1. NH2O⁻-induced Ge–Ge cleavage of Ge(GeH3)(OH)2-GeH3 in water (cluster model for Ge), 1 M etchant, 3 more waters treated explicitly, associative channel: ωB97M-V/SMD//B3LYP-D4 (remark: this method missed its lab check) Gibbs energy of the reactant complex relative to the separated reactants (25 °C) -2.0 kJ/mol, Gibbs energy of the first intermediate relative to the separated reactants (adduct, 25 °C) 8.7 kJ/mol, Gibbs energy of the second transition state relative to the separated reactants (Ge-Ge breaks, 25 °C) 48.7 kJ/mol, Gibbs energy of the second intermediate relative to the separated reactants (with the bond broken and a new group on the center, 25 °C) 39.4 kJ/mol, Gibbs energy of the third transition state relative to the separated reactants (H transfer, 25 °C) 69.9 kJ/mol, Gibbs energy of the product complex relative to the separated reactants (25 °C) -3.5 kJ/mol
2. aqueous Si–Si hydrolysis of the silicon model cluster Si(SiH3)2(OH)–SiH3, neat H₂O, associative path, 4 added explicit H₂O: LC-ωPBE-D3(BJ)/SMD//B3LYP-D4 (remark: this method missed its lab check) Gibbs energy of the reactant complex relative to the separated reactants (25 °C) 19.2 kJ/mol, Gibbs energy of the first transition state relative to the separated reactants (Si-O forms and 2 H transfers, 25 °C) 100.1 kJ/mol, Gibbs energy of the first intermediate relative to the separated reactants (adduct, 25 °C) 99.1 kJ/mol, Gibbs energy of the second intermediate relative to the separated reactants (adduct, 25 °C) 106.4 kJ/mol, Gibbs energy of the third transition state relative to the separated reactants (Si-Si breaks and H transfer, 25 °C) 114.2 kJ/mol, Gibbs energy of the third intermediate relative to the separated reactants (with the bond broken and a new group on the center, 25 °C) 108.5 kJ/mol
3. F⁻-induced Ge-Ge bond breaking in Ge(GeH3)F2-GeH3 (a germanium cluster model) in water, 1 M etchant, 3 more waters treated explicitly, associative channel: ωB97M-V/C-PCM//B3LYP-D4 (remark: this method missed its lab check) Gibbs energy of the reactant complex relative to the separated reactants (25 °C) 24.9 kJ/mol, Gibbs energy of the first intermediate relative to the separated reactants (adduct, 25 °C) 1.9 kJ/mol, Gibbs energy of the second transition state relative to the separated reactants (Ge-O forms, 25 °C) 44.2 kJ/mol, Gibbs energy of the second intermediate relative to the separated reactants (adduct, 25 °C) 37.8 kJ/mol, Gibbs energy of the third transition state relative to the separated reactants (Ge-Ge breaks, 25 °C) 110.6 kJ/mol, Gibbs energy of the third intermediate relative to the separated reactants (with the bond broken and a new group on the center, 25 °C) 94.8 kJ/mol
4. aqueous-phase reaction of HF with the cyclic silicon nitride cluster Si(NH2)2NH(SiH2NH)3 that breaks the Si–N bond of Si(NH2)2-NH, 1 M etchant, 3 more waters treated explicitly, associative channel: LC-ωPBE-D3(BJ)/SMD//B3LYP-D4 (remark: this method missed its lab check) Gibbs energy of the reactant complex relative to the separated reactants (25 °C) -0.4 kJ/mol, Gibbs energy of the first transition state relative to the separated reactants (Si-F forms, 25 °C) 14.6 kJ/mol, Gibbs energy of the first intermediate relative to the separated reactants (adduct, 25 °C) -49.3 kJ/mol, Gibbs energy of the second intermediate relative to the separated reactants (adduct, 25 °C) 9.1 kJ/mol, Gibbs energy of the third transition state relative to the separated reactants (H transfer, 25 °C) 10.0 kJ/mol, Gibbs energy of the third intermediate relative to the separated reactants (adduct, 25 °C) 2.7 kJ/mol
5. aqueous cleavage of the Hf-O bond of HfF3-OSi(OH)3 (a cluster model of a silicate of Hf) by water, hydrolytic cleavage in neat water with 3 additional explicit waters: r2SCAN-D4/SMD//B3LYP-D4 (remark: this method missed its lab check; includes the metal's uptake of water; the metal may hold too few waters; forms with a further bridge, which can be much lower, were left out) Gibbs energy of the reactant complex relative to the separated reactants (25 °C) -90.9 kJ/mol, Gibbs energy of the product complex relative to the separated reactants (25 °C) -64.5 kJ/mol
6. cleavage of the Si–Ge bond by aqueous OH⁻ in the SiH(GeH3)F-GeH3 cluster model of SiGe, 1 M etchant, 3 more waters treated explicitly, associative channel: ωB97M-V/SMD//B3LYP-D4 (remark: this method missed its lab check) Gibbs energy of the reactant complex relative to the separated reactants (25 °C) 36.8 kJ/mol, Gibbs energy of the first intermediate relative to the separated reactants (adduct, 25 °C) -25.6 kJ/mol, Gibbs energy of the second transition state relative to the separated reactants (Si-Ge breaks, 25 °C) -15.4 kJ/mol, Gibbs energy of the second intermediate relative to the separated reactants (with the bond broken and a new group on the center, 25 °C) -24.9 kJ/mol, Gibbs energy of the third transition state relative to the separated reactants (H transfer, 25 °C) -17.2 kJ/mol, Gibbs energy of the product complex relative to the separated reactants (25 °C) -102.4 kJ/mol
7. the aqueous cleavage of the Si-O bond of Si(OH)3-OC2H5 (a cluster model of deposited SiO2) by F⁻, 3 further explicit waters, etchant at 1 mol/L, associative path: DLPNO-CCSD(T)/CBS//B3LYP-D4 plus ωB97M-V/SMD solvation (remark: this method missed its lab check) Gibbs energy of the reactant complex relative to the separated reactants (25 °C) 18.2 kJ/mol, Gibbs energy of the first transition state relative to the separated reactants (Si-F forms, 25 °C) 42.0 kJ/mol, Gibbs energy of the intermediate relative to the separated reactants (adduct, 25 °C) 23.9 kJ/mol, Gibbs energy of the second transition state relative to the separated reactants (Si-O breaks and 2 H transfers, 25 °C) 77.8 kJ/mol, Gibbs energy of the product complex relative to the separated reactants (25 °C) 25.0 kJ/mol
8. cleavage of the Si-N bond in Si(NHSiH3)3-NH2 (Si3N4 cluster model) by aqueous HF in the presence of HCl, 1 M pre-complexed etchant, +3 explicit H2O, associative route: ωB97M-V/C-PCM//B3LYP-D4 (remark: this method missed its lab check) Gibbs energy of the reactant complex relative to the separated reactants (25 °C) -41.5 kJ/mol, Gibbs energy of the first transition state relative to the separated reactants (Si-F forms and H transfer, 25 °C) -15.5 kJ/mol, Gibbs energy of the first intermediate relative to the separated reactants (adduct, 25 °C) -54.4 kJ/mol, Gibbs energy of the second intermediate relative to the separated reactants (adduct, 25 °C) -86.6 kJ/mol, Gibbs energy of the third transition state relative to the separated reactants (Si-N breaks, 25 °C) -48.0 kJ/mol, Gibbs energy of the product complex relative to the separated reactants (25 °C) -114.3 kJ/mol
9. [B(OH)F2-F]⁻ + OH⁻ reaction (B–F bond cleavage, aqueous), with 3 extra water molecules treated explicitly, 1 mol L⁻¹ etchant, via a dissociative pathway: ωB97M-V/C-PCM//B3LYP-D4 (remark: this method missed its lab check; continuum solvation is poor at so high a charge) Gibbs energy of the reactant complex relative to the separated reactants (25 °C) 29.5 kJ/mol, Gibbs energy of the first transition state relative to the separated reactants (B-F breaks, 25 °C) 84.7 kJ/mol, Gibbs energy of the intermediate relative to the separated reactants (with the bond broken and nothing in its place, 25 °C) 64.2 kJ/mol, Gibbs energy of the second transition state relative to the separated reactants (B-O forms, 25 °C) 88.0 kJ/mol, Gibbs energy of the product complex relative to the separated reactants (25 °C) -1.6 kJ/mol
10. Ge–Si bond oxidation by aqueous H2O2/HF in the Ge(SiH3)(OH)2-SiH3 cluster model of SiGe, +3 explicit H2O, [preassociated etchant] = 1 M, stepwise oxidation: r2SCAN-D4/SMD//B3LYP-D4 (remark: this method missed its lab check) Gibbs energy of the reactant complex relative to the separated reactants (25 °C) 7.1 kJ/mol, Gibbs energy of the first transition state relative to the separated reactants (Ge-F forms and 2 H transfers, 25 °C) 29.2 kJ/mol, Gibbs energy of the first intermediate relative to the separated reactants (adduct, 25 °C) 28.2 kJ/mol, Gibbs energy of the second transition state relative to the separated reactants (Si-F forms and Ge-F breaks, 25 °C) 50.7 kJ/mol, Gibbs energy of the second intermediate relative to the separated reactants (with the bond whole, 25 °C) 36.8 kJ/mol, Gibbs energy of the third transition state relative to the separated reactants (Ge-Si breaks and H transfer, 25 °C) 51.0 kJ/mol
11. H2SO4-assisted hydrolysis of the Si–N bond in the silicon nitride cluster model Si(NH2)2(OH)-NHSiH3 in aqueous solution, 1 M pre-complexed etchant, +3 explicit H2O, associative route: ωB97M-V/SMD//B3LYP-D4 (remark: this method missed its lab check) Gibbs energy of the reactant complex relative to the separated reactants (25 °C) -22.6 kJ/mol, Gibbs energy of the first transition state relative to the separated reactants (Si-O forms, 25 °C) -20.7 kJ/mol, Gibbs energy of the first intermediate relative to the separated reactants (adduct, 25 °C) -52.4 kJ/mol, Gibbs energy of the second intermediate relative to the separated reactants (adduct, 25 °C) -82.3 kJ/mol, Gibbs energy of the third transition state relative to the separated reactants (H transfer, 25 °C) -53.5 kJ/mol, Gibbs energy of the third intermediate relative to the separated reactants (adduct, 25 °C) -68.4 kJ/mol
12. the aqueous cleavage of the Ge-H bond of Ge(OH)3-H by water, 3 further explicit waters, in pure water, associative path: LC-ωPBE-D3(BJ)/SMD//B3LYP-D4 (remark: this method missed its lab check) Gibbs energy of the reactant complex relative to the separated reactants (25 °C) 16.5 kJ/mol, Gibbs energy of the intermediate relative to the separated reactants (adduct, 25 °C) 82.9 kJ/mol, Gibbs energy of the second transition state relative to the separated reactants (Ge-H breaks and H transfer, 25 °C) 148.1 kJ/mol, Gibbs energy of the product complex relative to the separated reactants (25 °C) 5.6 kJ/mol
13. wet-etch step in which HBr in water breaks the Mo-O bond of the MoO3 cluster model MoO2(OH)-OMoO2OH, extra explicit H2O: 3, etchant: 1 mol/L, preassociated, pathway: metal binds incoming ligand first: PBE0-D3(BJ)/SMD//B3LYP-D4 (remark: this method missed its lab check; includes the metal's uptake of water; the metal may hold too few waters; forms with a further bridge, which can be much lower, were left out) Gibbs energy of the reactant complex relative to the separated reactants (25 °C) -8.4 kJ/mol, Gibbs energy of the first transition state relative to the separated reactants (Mo-Br forms, 25 °C) 17.3 kJ/mol, Gibbs energy of the intermediate relative to the separated reactants (with the bond whole and a new group other than water on the metal, 25 °C) 12.8 kJ/mol, Gibbs energy of the product complex relative to the separated reactants (25 °C) 12.9 kJ/mol
14. Mo–O bond cleavage in MoO2(OH)-OMoO2OH (MoO3 cluster model) by HF2⁻ and NH4⁺ in aqueous solution, extra explicit H2O: 3, etchant: 1 mol/L, preassociated, pathway: metal binds incoming ligand first: PBE0-D3(BJ)/SMD//B3LYP-D4 (remark: this method missed its lab check; includes the metal's uptake of water; the metal may hold too few waters; forms with a further bridge, which can be much lower, were left out) Gibbs energy of the reactant complex relative to the separated reactants (25 °C) -22.4 kJ/mol, Gibbs energy of the first transition state relative to the separated reactants (Mo-F forms and H transfer, 25 °C) 1.8 kJ/mol, Gibbs energy of the intermediate relative to the separated reactants (with the bond whole and a new group other than water on the metal, 25 °C) -14.1 kJ/mol, Gibbs energy of the product complex relative to the separated reactants (25 °C) -6.8 kJ/mol
15. the aqueous cleavage of the Ge-Cl bond of Ge(OH)3-Cl by H2O2 (keeping its O-O bond), 3 further explicit waters, etchant at 1 mol/L, associative path: PBE0-D3(BJ)/SMD//B3LYP-D4 (remark: this method missed its lab check) Gibbs energy of the reactant complex relative to the separated reactants (25 °C) 12.5 kJ/mol, Gibbs energy of the first transition state relative to the separated reactants (Ge-O forms and H transfer, 25 °C) 40.4 kJ/mol, Gibbs energy of the intermediate relative to the separated reactants (adduct, 25 °C) 32.5 kJ/mol, Gibbs energy of the second transition state relative to the separated reactants (Ge-Cl breaks, 25 °C) 44.7 kJ/mol, Gibbs energy of the product complex relative to the separated reactants (25 °C) 28.8 kJ/mol
16. SiH2(SiH3)-SiH3 + H2O (F⁻-assisted aqueous Si–Si cleavage, Si cluster model), 3 additional explicit water molecules, 1 M etchant, direct pathway without adduct formation: ωB97M-V/C-PCM//B3LYP-D4 (remark: this method missed its lab check) Gibbs energy of the reactant complex relative to the separated reactants (25 °C) 39.0 kJ/mol, Gibbs energy of the intermediate relative to the separated reactants (with the bond broken and a new group on the center, 25 °C) 92.3 kJ/mol, Gibbs energy of the second transition state relative to the separated reactants (H transfer, 25 °C) 96.4 kJ/mol, Gibbs energy of the product complex relative to the separated reactants (25 °C) -38.5 kJ/mol